crystal, system, theory, remark, "hole capture cross-section σ_p at 300 K via direct multiphonon emission, defect charge q = 0 before capture [cm²]"
cubic ZnTe, "Ge(Zn) defect, total magnetic moment 1 μB for q = +1 and 0 μB for q = 0", r²SCAN + one-dimensional multiphonon theory with HSE06 coupling, "other routes probably dominate; depends on where the coupling is taken; such values missed their lab check badly, and real capture can be far faster", 1.4e-19